Q: What does r²SCAN, initial state alone give for rhombohedral Ba2Sb2Te3 (space group No. 166) (element: Te)?
A: The mean Te 3d5/2 core-electron binding energy (CEBE) neglecting final-state effects is 571.49 eV and the range of initial-state Te 3d5/2 binding energies across sites is 0.42 eV.